First-principles data

At the r2SCAN on r2SCAN+rVV10 geometries level, a surface Hf atom (bonded to 6 O, and to S of the adsorbate; 1.1 Å below the adsorbate-free surface's top heavy atom) beside intact adsorbed EtSH on clean m-HfO2(-111) (at a coverage of 0.76/nm²) (remark: at best metastable, as a reacted form is lower) shows a Bader charge of Hf (ground state) of 2.62 e and a Bader charge of Hf (with the core hole, counting its charge) of 2.71 e.